DFT results

single Co adatom on 1 ML pseudomorphic Rh/Cu(111) by RPBE (remark: not checked against measurements; the added element's arrangement is assumed) -> hopping diffusion barrier in the easiest direction 0.196 eV